Calculated properties

HSE06 on r²SCAN geometries gives cubic GaN (F$\bar{4}$3m, no. 216) (under uniaxial tension along [100], all other stress components relaxed) (remark: the same calculation in r2SCAN missed its lab check; in r2SCAN an instability sets in before the peak) an ideal strength in tension, estimated at the strain where the r2SCAN stress peaks of 82.5 GPa. ωB97M-V/SMD//B3LYP-D4 gives the aqueous cleavage of the Si-Ge bond of SiH2(OH)-GeH3 (a cluster model of SiGe) by acid hydrolysis with H3O⁺ (3 further explicit waters, etchant at 1 mol/L, direct path with no adduct) (remark: this method missed its lab check; the change with temperature is unreliable; probably too high, as the hydronium must stay beside the bond; ωB97M-V's barriers for Ge and SiGe are far above those from measured etch rates) a Gibbs free energy of activation ΔG‡ at 80 °C for the greatest climb from the reactants or any previously reached minimum of 140.6 kJ mol⁻¹, a log10 of the per-bond transition state theory rate in s⁻¹ at 80 °C in 1 M etchant of -7.9, a Gibbs free energy of activation ΔG‡ at 160 °C for the greatest climb from the reactants or any previously reached minimum of 156.5 kJ mol⁻¹ and a log10 of the per-bond transition state theory rate in s⁻¹ at 160 °C in 1 M etchant of -5.9.